{"formula": "Ti2PbBaO6", "sg": "Pmm2, #25", "xc": "HSE", "conduction-band effective mass [m0]": 0.83}
{"formula": "Sc2Ni12P7", "sg": "P-6", "case": "Ta substituting for Sc (15-fold site), 1 in 4", "xc": "MS1", "remark": "doubtful: it includes the strain energy of another functional's geometry", "substitutional energy [eV]": 2.2}
{"formula": "ScSi", "sg": "Pnma, #62", "case": "Ga substitutional on Si, 1 in 16", "xc": "r²SCAN", "electronic DOS in a window of about ±0.4 eV centered on the Fermi energy [states/eV per atom]": 0.485}
{"formula": "SnZnSSe", "sg": "P3m1", "case": "sheet, 2 layers", "xc": "r2SCAN+rVV10", "remark": "doubtful", "IP [eV]": 5.1}